Simulation summary

Q: What does PBEsol give for monoclinic ordered Ta0.5Nb0.5N (space group Cm) (+2.4% uniaxial strain along [001])?
A: The density of states within about 0.4 eV of the Fermi level is 0.135 states/eV per atom, the energy relative to the unstrained cell is 8.624 meV/atom and the uniaxial stress, positive in tension is 10.19 GPa.